compound	symmetry	method	spin-spiral stabilization energy relative to the most stable collinear configuration [meV per magnetic atom]	turn angle per unit length of the magnetic spiral [° per nm]	spin-spiral wavelength λ [Å]	deviation from collinearity of the nearest mutually rotated spins in the spin spiral [degrees]
trigonal magnesium vanadium oxide Mg$_2$VO$_3$	P$\bar{3}$m1	r²SCAN+U	9.7	805	4	60